Formula, Space group, Case, Functional, Remark, Electron affinity (EA) [eV], measured
CdGeN2(11-20) surface, P3m1, 9.8 Å film, PBEsol, -, 4.88, -
Au2S3(010) surface, Fdd2, 10.8 Å film, PBE+D4, -, 4.89, -
alpha-Bi2Se3, -, "two-dimensional structure, 2 layers", PBE+D3, -, 5.07, -
SrCaBr4, R-3m, "(11-20) surface, 7.8 Å film", HSE06@PBE, -, 1.91, -
NaLiAl2S4(11-20) surface, P3m1, 9.6 Å film, PBE, -, 3.49, -
WMoTe4, Cm, "sheet, 3 layers", rev-vdW-DF2, doubtful, 3.90, -
BiSi2NbO8(100) surface, I-4m2, 3.4 Å film, PBE0@PBE, -, 4.04, -
phenacite-type Ge3N4(0001) surface, -, 4.7 Å film, PBE, -, 5.70, -
HfO2(100) surface, P4_2/nmc, 3.5 Å film, PBE0@PBE, -, 1.14, HfO2 (phase not stated): electron affinity = 2.7 eV
K2RbCl3, I4/mmm, "(110) surface, 12.7 Å film", PBE+D3, -, 1.17, -
In5P4Sb(11-20) surface, R3m, 6.4 Å film, vdW-DF-cx, -, 4.53, -
monoclinic Cu2GeS3(010) surface, Cc, 16.7 Å film, r2SCAN, -, 4.47, -
MoWS4, Cm, "two-dimensional structure, 1 layer", PBE+D3(BJ), -, 3.98, -
Pb2SSe(11-20) surface, R-3m, 8.6 Å film, HSE06@PBE, -, 3.31, -
LiH, Fm-3m, "(001) surface, 22.1 Å film", r2SCAN, -, 1.43, -
scheelite-type BaWO4(001) surface, -, 9.7 Å film, PW91, -, 2.54, -
AlN, F-43m, "(110) surface, 7.7 Å film", PBE+D3(BJ), -, 3.05, "AlN (wurtzite, P63mc): electron affinity = 1.9 eV (298 K)"
Al2SeS, R3m, "sheet, 1 layer", r2SCAN+D3(BJ), -, 3.92, -
NbP(110) surface, I4_1md, 8.2 Å film, PBEsol, -, 3.99, -
NbVO5(100) surface, Pmn2_1, 3.7 Å film, r2SCAN, -, 4.70, -
InNbO4, P2/c, "(001) surface, 7.7 Å film", PBEsol, -, 4.05, -
MgCdTe2(11-20) surface, P3m1, 4.6 Å film, LDA, -, 3.23, -
CuPt-ordered Ga2PAs(11-20) surface, -, 5.9 Å film, PBE, -, 4.78, -
Mg2ZnS3(11-20) surface, P-3m1, 7.3 Å film, PBE+D3, -, 3.69, -
WSSe, R3m, "sheet, 1 layer", SCAN, doubtful, 4.08, -
AlGa5P6(010) surface, Cm, 11.7 Å film, HSE06@PBE, -, 4.00, -
Ga2Al3P3As2(11-20) surface, R3m, 5.9 Å film, PBE, -, 4.98, -
diamond-cubic Ge, Fd-3m, "(110) surface, 10.1 Å film, hydrogen-capped", PBE, -, 3.87, -
AgBiO2(110) surface, Pmc2_1, 10.6 Å film, PBE, -, 2.72, -
TiSnS4(110) surface, Imma, 5.0 Å film, LDA, -, 5.54, -
Nb2AsP(010) surface, Imm2, 3.4 Å film, PBEsol, -, 4.86, -
BiSbSTe2, -, sheet, PBE+D3(BJ), -, 4.42, -